First-principles data

amorphous SiO2 with 4.1 OH per nm², reaction SiMe(NMe2)3 → SiC7H21N3(H)* (in which the surface's O-H bond parts, with what it took from the surface in brackets; SiMe(NMe2)3 = tris(dimethylamino)(methyl)silane), 1.45 nm² cell; HSE06-D3(BJ)//r2SCAN+rVV10 (remark: r2SCAN+rVV10 missed its lab check on barriers; one patch of a glass that a learned potential made; the reference surface relaxed to a lower form; the slab has a lower form); E_TS − E(separated reactants): -1.02 eV